Computed values

DFT-LDA predicts that IrRuSc2 (P4/mmm, tetragonal) (in the unit cell of Sc2RuNi) has a mean Fermi velocity of 7.218 10⁵ m/s.
HSE06 hybrid DFT gives SnAu (I4/mmm, tetragonal) (remark: doubtful) a mean Fermi velocity of 12.14 10⁵ m/s.
TM predicts that MgMoAu2 (P4/mmm) has a mean Fermi velocity of 5.521 10⁵ m/s.
HISS+SOC gives PtCa2B (R3m, rhombohedral) (remark: doubtful) a mean Fermi velocity of 4.748 10⁵ m/s.
GGA-PBEsol predicts that Sr2NiCu (R3m) (remark: doubtful) has a mean Fermi velocity of 3.720 10⁵ m/s.
HISS predicts that hcp Al (P63/mmc) (-0.8% uniaxial strain along [0001]) has a mean Fermi velocity of 17.03 10⁵ m/s, an energy relative to the unstrained cell of 0.404 meV/atom and a uniaxial stress, positive in tension of -1.011 GPa.
DFT-LDA predicts that PtIrScMg (F-43m, cubic) has a mean Fermi velocity of 4.475 10⁵ m/s.
optB88-vdW gives CdPd (Pm-3m, cubic) (in the unit cell of PdIn) (remark: doubtful) a mean Fermi velocity of 7.604 10⁵ m/s.
WC gives AgCd (I4_1/amd, tetragonal) (remark: doubtful) a mean Fermi velocity of 12.81 10⁵ m/s.
HSE06 hybrid DFT gives Al3Ir (P-3m1, trigonal) (remark: doubtful) a mean Fermi velocity of 5.684 10⁵ m/s.
HSE06 hybrid DFT gives AlSnInSc (Pmmm, orthorhombic) (remark: doubtful) a mean Fermi velocity of 5.977 10⁵ m/s.
r2SCAN meta-GGA gives AgPtSc2 (P4/mmm, tetragonal) a mean Fermi velocity of 5.720 10⁵ m/s, a Drude plasma energy (mean over directions) of 5.993 eV, a Drude plasma energy (in the basal plane) of 6.059 eV, a Drude plasma energy (along c) of 5.858 eV, a resistivity times mean free path, ρλ (mean over directions) of 8.625 10⁻¹⁶ Ω m² and a resistivity times mean free path, ρλ (in the basal plane) of 8.524 10⁻¹⁶ Ω m².
LAK gives L12 Pt3Ag (Pm-3m) (-1.6% uniaxial strain along [001]) a mean Fermi velocity of 4.082 10⁵ m/s, an energy relative to the unstrained cell of 0.921 meV/atom and a uniaxial stress, positive in tension of -1.200 GPa.
HSE06 hybrid DFT predicts that Ir2ZrCa (P4/mmm, tetragonal) (-3% (001) biaxial strain) (remark: doubtful) has a mean Fermi velocity of 8.206 10⁵ m/s.
BLYP predicts that LiO (P42/mmc) (remark: doubtful) has a mean Fermi velocity of 2.788 10⁵ m/s and a Drude plasma energy (in the basal plane) of 1.439 eV.
GGA-PBEsol gives Al2CuNi (R3m, rhombohedral) (remark: doubtful) a mean Fermi velocity of 6.001 10⁵ m/s.
PBEsol+SOC gives Rh2CuV (Fm-3m) (on the lattice of Rh2CuPb) a mean Fermi velocity of 2.027 10⁵ m/s.
WC gives ZnNiPtTi (I-4m2, tetragonal) (-0.75% [100] uniaxial strain) a mean Fermi velocity of 1.606 10⁵ m/s.
HSE06 hybrid DFT gives Pd2PtSn (P4/mmm) (-3% biaxial strain in the (001) plane) a mean Fermi velocity of 3.005 10⁵ m/s, an energy relative to the unstrained cell of 26.65 meV/atom and a mean in-plane stress, positive in tension of -9.287 GPa.
GGA-PBEsol predicts that ZrGa2 (P6/mmm) (+4.5% shear strain between [0001] and [11-20]) (remark: doubtful) has a mean Fermi velocity of 4.702 10⁵ m/s.
OFR2 predicts that AuNi2Si (P4/mmm, tetragonal) (in the unit cell of Ni2AuGa) has a mean Fermi velocity of 3.089 10⁵ m/s.
r2SCAN meta-GGA predicts that BiTiS2 (P-6m2, hexagonal) (sheared by +3.6% between the [11-20] and [0001] axes) (remark: doubtful) has a mean Fermi velocity of 7.132 10⁵ m/s.
HSE06 hybrid DFT predicts that Ga2LaMg (P4/mmm, tetragonal) (remark: doubtful) has a mean Fermi velocity of 7.613 10⁵ m/s.
HSE06 hybrid DFT predicts that In (Cmcm, orthorhombic) (remark: doubtful) has a mean Fermi velocity of 15.92 10⁵ m/s.